First-principles data

Q: What does B3LYP-D4/C-PCM with 12 explicit outer waters give for [AsO(C₂H₃O₂)(OH)]⁻ in aqueous solution (trigonal pyramidal, singlet, ligand bound by 1 carboxyl O; ligand, in any protonation state: acetate)?
A: The avg. d(As–O_carboxyl) is 2.043 angstrom, the average arsenic–oxo bond length is 1.705 angstrom, the mean As–OH bond distance is 1.814 angstrom, the hydrogen-bond number NHB (donor: solute, acceptor: outer waters) is 1 and the total number of HBs accepted from the outer solvating waters is 6.